DFT results

Formula  Symmetry  Case  Method  Result
C6H6IN  P21/m, monoclinic  -  vdW-DF2  calculated smallest direct gap 3.424 eV
bromoform (CHBr3)  P63, hexagonal  under 3 GPa pressure  HSE06+D3  calculated smallest direct gap 4.928 eV
MgBe3Se4  P-43m, cubic  under biaxial strain of +1.5% in the (001) plane  PBEsol+D3(BJ)  calculated smallest direct gap 2.475 eV
AlB4N5  I-4m2, tetragonal  -1.5% biaxial strain parallel to (100), zero out-of-plane strain  DFT (LDA)  calculated smallest direct gap 3.432 eV
NaLiZnTe2  P3m1, trigonal  -  hybrid DFT (HSE06)  calculated smallest direct gap 1.771 eV; hole mass (harmonic mean over directions) 0.446 m_e
C2H8N2  P21/c, monoclinic  -  DFT (r2SCAN)  calculated smallest direct gap 4.633 eV
carbon bisulfide  P42/mnm, tetragonal  -  r²SCAN+D3(BJ)  calculated smallest direct gap 3.168 eV
anti-Ruddlesden–Popper Ca4Bi2O  -  under biaxial strain of +1.5% in the (100) plane  hybrid DFT (HSE06)  calculated smallest direct gap 1.725 eV; energy relative to the unstrained cell 3.486 meV/atom; mean in-plane stress, positive in tension 1.450 GPa
MgZrIrIn  F-43m, cubic  -  optB86b-vdW  calculated smallest direct gap 1.258 eV
Cs2PdF3Br  Amm2  -  DFT (PBEsol)  calculated smallest direct gap 1.573 eV
ordered Mg0.5Cd0.5O  P4/mmm, tetragonal  -  vdW-DF2  calculated smallest direct gap 1.717 eV
B5AlN4P2  R3, rhombohedral  under biaxial strain of +0.5% in the (0001) plane  hybrid DFT (HSE06)  calculated smallest direct gap 3.545 eV; hole mass (harmonic mean over directions) 0.781 m_e; energy relative to the unstrained cell 0.876 meV/atom; mean in-plane stress, positive in tension 3.336 GPa